First-principles data

| compound | case | theory | remark | largest O displacement magnitude u_max from ideal positions [Å] |
|---|---|---|---|---|
| rutile TiO2 with 1 Mg for Ti and 1 W for Ti in 16 formula units | lowest arrangement found, stress-free, space group Fmm2 | r2SCAN+rVV10 | not checked against measurements | 0.13 |
| K-site-substituted KTaO₃ in the perovskite structure (6 Na per 8 f.u.) | one quasi-random cell, stress-free, space group P42mc | r2SCAN+rVV10 | not checked against measurements | 0.36 |